Hf$_{2}$ZrNiCu$_{2}$Ga$_{3}$ (Amm2) was studied in r2SCAN meta-GGA, where its interband imaginary permittivity ε″ at 0.5 eV equals 40, its interband imaginary permittivity ε″ at 0.75 eV equals 39, its interband imaginary permittivity ε″ at 1 eV equals 32, its interband imaginary permittivity ε″ at 1.25 eV equals 26, its interband imaginary permittivity ε″ at 1.5 eV equals 30 and its interband imaginary permittivity ε″ at 2 eV equals 21. Within HSE06 hybrid DFT, LiCaMoO4Cl (P21/m) is found to have a computed smallest valence-to-conduction band separation at the same k-point of 5.65 eV and a bandgap calculated with spin–orbit coupling (SOC) of 5.63 eV. ThPd$_{2}$Ge$_{2}$ (I4/mmm) was studied in r2SCAN meta-GGA, where its density of states at the Fermi energy equals 0.42 per eV per atom. TiTaAl6 (P4/mmm) was studied in r2SCAN meta-GGA, where its total DOS at the Fermi energy calculated with SOC equals 0.25 per eV per atom and its cohesive energy with SOC equals 4.61 eV per atom. Sn$_{2}$Te$_{3}$ (Pnma) was studied in r²SCAN+rVV10, where its (ρλ)_max (worst transport axis) equals 834 ×10⁻¹⁶ Ω m². Within r2SCAN meta-GGA, MnFeAl (Pnma) is found to have a principal EFG component V$_{zz}$ at the Mn site of 2.55 ×10²¹ V/m², an electric field gradient asymmetry η at the manganese nucleus of 0.64, a magnitude of C$_{Q}$(Mn) of 20.3 MHz, a Mn NQR frequency ν$_{NQR}$ (highest line) of 5.70 MHz, a principal EFG component V$_{zz}$ at the Fe site of 5.21 ×10²¹ V/m² and an electric field gradient asymmetry η at the iron nucleus of 0.09. Within r2SCAN meta-GGA, NbPd$_{2}$Pt (Pmmn) is found to have a mean Bader atomic volume of niobium of 12.4 Å3, a mean Bader atomic volume of palladium of 15.6 Å3 and a mean Bader atomic volume of platinum of 18.2 Å3. calcium fluoride phosphate (P6$_{3}$/m) was studied in r²SCAN shifted to the HSE06 gap, where its energy at which direct absorption first reaches 1 per micrometre equals 8.19 eV, its computed absorption onset relative to the band gap equals 0.71 eV, its energy at which direct absorption first reaches 10 per micrometre equals 8.48 eV, its absorption coefficient at 589 nm from direct transitions equals 0.00 per μm and its ideal PCE at 0.5 μm absorber thickness (direct transitions only) equals 0.0 %. Within r2SCAN meta-GGA, Hf$_{2}$NiZnN (P4/nmm) is found to have a total DOS at the Fermi energy calculated with SOC of 0.35 per eV per atom and a cohesive energy with SOC of 5.51 eV per atom. Within r2SCAN meta-GGA, Sr$_{2}$Rh$_{2}$Sb (C2/c) is found to have a shear elastic modulus of 30.8 GPa, a Young modulus of 80.4 GPa, a transverse contraction ratio of 0.31, a mass per unit volume of 6.88 g/cc, a hydrostatic bulk modulus of 68.1 GPa and an elastic anisotropy (universal index) of 0.31. Within r²SCAN shifted to the HSE06 gap, CsRhF$_{6}$ (R$\bar{3}$) is found to have a real part of the refractive index at 589 nm with the electric field perpendicular to c of 2.19 and a n (E ∥ c, λ = 589 nm) of 2.01. AgBiCuO4 (Imma) was studied in r2SCAN meta-GGA, where its nearest-neighbour Cu–O distance equals 1.97 Å, its nearest-neighbour Bi–O distance equals 2.15 Å and its nearest-neighbour Ag–O distance equals 2.26 Å. Ti3O (Cmmm) was studied in r2SCAN meta-GGA, where its interband imaginary permittivity ε″ at 0.5 eV equals 49, its interband imaginary permittivity ε″ at 0.75 eV equals 36, its interband imaginary permittivity ε″ at 1 eV equals 27, its interband imaginary permittivity ε″ at 1.25 eV equals 27, its interband imaginary permittivity ε″ at 1.5 eV equals 31 and its interband imaginary permittivity ε″ at 2 eV equals 24. CsKPdTe$_{2}$ (Imm2) was studied in r²SCAN+rVV10, where its number of electrons in occupied 5s states per Te atom equals 1.8, its normalized first moment of the occupied Te 5s projected density of states about the VBM equals -10.69 eV, its number of electrons in occupied 5p states per Te atom equals 4.8 and its normalized first moment of the occupied Te 5p projected density of states about the VBM equals -2.00 eV. Eu2YTaO6 (P21/c) was studied in r2SCAN meta-GGA, where its principal EFG component V$_{zz}$ at the Ta site equals -4.77 ×10²¹ V/m², its electric field gradient asymmetry η at the tantalum nucleus equals 0.80, its magnitude of C$_{Q}$(Ta) equals 366 MHz and its Ta NQR frequency ν$_{NQR}$ (highest line) equals 73.0 MHz. CaPtIn$_{3}$ (I4mm) was studied in r2SCAN meta-GGA, where its reflectance dip wavelength equals 440 nm and its dip reflectivity R$_{dip}$ equals 50 %.